Calculations on MoZrS₄ (space group P6̄m2) (uniaxial strain ∥ [0001]: +0.8%) with DFT-LDA yield a computed E_g of 0.00 eV.
With HSEsol, we obtain for disodium oxide (space group Pn3̄m) (2 GPa) a computed E_g of 1.88 eV.
Calculations on SnGe₆SeTe₆ (space group Cm) (uniaxial strain ∥ [100]: +4.5%) with HSE06@PBE yield a computed E_g of 0.59 eV.
With HSE06@PBE, we obtain for Zn₂GeSiN₄ (space group P2₁) (shear strain of +4.5% between the [001] and [010] directions) a computed E_g of 4.09 eV.